Formula	Symmetry	System	Theory	Remark	Result	lab value
BaMgAu	P4/nmm	(1 0 1) face, 15.9 Å slab	DFT (PBEsol)	-	electron work function 3.37 eV	-
FeIr5	Cm	(0 1 0) face, 6.8 Å slab	DFT (r2SCAN)	-	density of states within about 0.2 eV of the Fermi energy 1.141 states/eV per atom; spin polarization P close to the Fermi level -2.34 %; maximum atom-resolved spin moment 3.317 μB	-
AgSb3	R-3m	neutral vacant silver site (VAg), 52-atom cell, Sb-rich growth conditions	r²SCAN+SOC	doubtful: it includes the strain energy of another functional's geometry	defect formation enthalpy ΔHf 0.79 eV	-
RbClF	I4/mmm	-	SevenNet-l3i5 (machine-learned potential)	-	elastic tensor component C44 3.09 GPa; Poisson's ratio νH in the Hill approximation 0.324; longitudinal wave velocity of the polycrystalline aggregate 3.006 km/s; transverse elastic wave velocity in the polycrystal 1.535 km/s; Debye temperature from elastic constants 172.4 K	-
Mg7InSn2	I4/mmm	bismuth at the tin position (BiSn), Bi doping level: 10%	r²SCAN+SOC	-	density of states within about 0.4 eV of the Fermi energy 0.244 states/eV per atom	-
HMnCl3	P-1	nanosheet, 1-layer-thick film	DFT (r2SCAN)	not the ground state; doubtful: it includes the strain energy of another functional's geometry	ΔEf -1.19 eV atom⁻¹	-
Zr7C3N4	Cm	boron at the carbon position (BC) (site 2 of 3), on 1 of 9 sublattice sites	DFT (LDA)	doubtful: it includes the strain energy of another functional's geometry	substitution energy E_sub 1.10 eV	-
TiSi2	P3_212	iridium at the titanium position (IrTi), on 1 of 9 sublattice sites	DFT (r2SCAN)	-	a-axis length 4.685 Å; lattice constant c 6.513 Å; mean dopant-site bond length (CN = 10) 2.680 Å; relative change in volume per atom -1.410 %	-
tetragonal BaO2	-	(1 0 0) face, 3.8 Å slab	DFT (LDA)	-	electron affinity 0.96 eV	-
AcTlI	-	neutral Tl-on-I antisite in a sheet, 24-atom cell	hybrid DFT (HSE06)	-	electron affinity 3.54 eV	-
RuCuO4	Pnc2	Sn substituting for Ru, 1 in 4	DFT (r2SCAN)	doubtful: a missing or small moment may come from starting with too little spin, or none	density of states within about 0.4 eV of the Fermi energy 0.554 states/eV per atom	-
Al4PAs3	P3m1	-	DFT (PBEsol)	-	atomic volume 22.2 Å3/atom	-
CoPtCu2	I4/mmm	-	AM05	doubtful: it includes the strain energy of another functional's geometry	ΔEf 0.08 eV atom⁻¹	-
La2CuSbS5	Ima2	bismuth at the antimony position (BiSb), on 1 of 4 sublattice sites	DFT (PBEsol)	doubtful: it relaxed to a cell whose proportions differ from the given one's by over 8%	substitution energy E_sub 0.01 eV	-
WTi3C4	I4/mmm	(1 0 0) face, 6.4 Å slab	DFT (PBEsol)	-	density of states within about 0.2 eV of the Fermi energy 0.223 states/eV per atom	-
TiNb2Si6	C222	-	r²SCAN+SOC	-	ΔEf -0.54 eV atom⁻¹	-
SrSnP2O8	C2/m	arsenic at the phosphorus position (AsP), on 1 of 6 sublattice sites	TASK	-	calculated width of the largest electronic gap close to EF 5.526 eV; calculated energy gap between occupied and unoccupied states 5.526 eV	undoped SrSnP2O8 (phase not stated): optical gap = 3.76 eV (UV absorption edge, UV-Vis absorption)
Y3RhAl3Sn2	P-62m	-	SevenNet-0 (machine-learned potential)	-	ΔEf -0.78 eV atom⁻¹	-
NiTi	Pnma	Nb substituting for Ti, 1 in 16	DFT (r2SCAN)	-	a-axis length 5.187 Å; unit cell dimension b 4.067 Å; lattice constant c 5.094 Å; mean dopant-site bond length (CN = 11) 2.704 Å; relative change in volume per atom 0.615 %	-
Ni3Fe	P4/nmm	(1 0 0) face, 3.7 Å slab	SOGGA	-	density of states within about 0.2 eV of the Fermi energy 1.467 states/eV per atom; spin polarization P close to the Fermi level -76.80 %; maximum atom-resolved spin moment 2.858 μB	-
FrPbCO3F	P-6m2	neutral fluorine self-interstitial (F_i), pure-element reservoirs, 28-atom supercell	DFT (PBEsol)	-	defect formation enthalpy ΔHf -0.54 eV	-
Hf3Ta2NbC6	P-1	B substituting for C (next to 3 Hf, 2 Nb and 1 Ta), 1 in 12	hybrid DFT (HSE06)	-	substitution energy E_sub 0.50 eV	-
thortveitite-type Ca2As2O7	-	(1 1 0) face, 16.6 Å slab	HISS	doubtful: the cells may differ in a second way, such as a distortion that only some of them made, so their differences needn't come from the stated change	calculated smallest valence-to-conduction band gap at the same k-point 6.693 eV	-
In6Se3S2	C2/m	neutral S interstitial, 33-atom cell	DFT (LDA)	-	density of states within about 0.4 eV of the Fermi energy 0.271 states/eV per atom	-